Computed values

crystal & symmetry & case & functional & remark & result \\
\hline
In7P5Sb2 & P1 & neutral H_{i} defect, 28-site supercell, all Δμ = 0 relative to the elemental phases & PBEsol+D3 & doubtful: it includes the strain energy of another functional's geometry & defect formation enthalpy ΔH_f 1.2 eV \\
cubic BaF2 & Fm-3m & Ca substituting for Ba, 1 in 8 & PET-OMat-S (machine-learned potential) & - & substitutional energy 0.4 eV \\
RuCu8Al3 & P3m1 & neutral Al_{Cu} defect (site 2 of 8), supercell of 36 atoms & r2SCAN+SOC & - & electronic DOS in a window of about ±0.4 eV centered on the Fermi energy 0.371 states/eV per atom \\
NaSbSe2 & C2/m & - & CAM-B3LYP & - & median ħω of optical transitions 6.252 eV \\
ordered PtS1.5Se0.5 & P2/m & - & HSE06+D3 & - & theoretical minimum vertical band gap 1.207 eV \\
Y3VO6 & R-3 & - & r²SCAN & - & a 9.382 Å; c-axis lattice parameter 10.68 Å \\
InGa3Al8As12 & Cm & - & r²SCAN & - & V/N 23 Å³ per atom \\
SnGe4S4Te & R3m & (11-20) surface, 3.9 Å film & GGA-PBEsol & - & average nearest-neighbor distance 2.488 Å; geometric slab thickness excluding atomic radii 2.219 Å; separation of the closest pair of atoms 2.431 Å \\
CdGeN2 & I-42d & Ag substituting for Cd, 6.25% Ag & HSE & - & theoretical energy gap between occupied and unoccupied states 1.200 eV; total spin magnetic moment of the cell 1 μ_B; largest single-site spin moment (m_max) 0.314 μ_B \\
Cd2Ga8Sb8TeS & Pm & - & PET-OMAD-S (machine-learned potential) & - & V/N 29 Å³ per atom \\
Cs2TlSb & P21/m & - & GGA-PBEsol & - & formation energy per atom -0.3 eV per atom \\
Mn2Au3Al & P4mm & - & MACE-MPA-0 (machine-learned potential) & - & V/N 17 Å³ per atom \\